According to r2SCAN+rVV10, tetragonal intermetallic WCo₂Ni (P4/mmm) (-1.2% [001] uniaxial strain) has a mean Fermi speed of 2.405 10⁵ m/s.

At the WC level, hcp elemental tantalum (P6₃/mmc) (remark: doubtful) shows a mean Fermi speed of 4.537 10⁵ m/s.

At the TM level, tetragonal PtVGeSi (P4mm) (remark: doubtful) shows a mean Fermi speed of 3.347 10⁵ m/s.

At the HSE06 level, tetragonal intermetallic PbGa₂ (I4/mmm) (remark: doubtful) shows a mean Fermi speed of 12.74 10⁵ m/s.

According to OFR2, Cu3Au-type Ni₃Sn ((001) biaxial strain, ε = +0.5%) has a mean Fermi speed of 1.471 10⁵ m/s, a strain energy per atom of 0.410 meV/atom and a mean in-plane stress σ∥ (positive = tensile) of 1.337 GPa.

According to r²SCAN, cubic intermetallic Sc₃Cu (Pm3̄m) has a mean Fermi speed of 1.289 10⁵ m/s.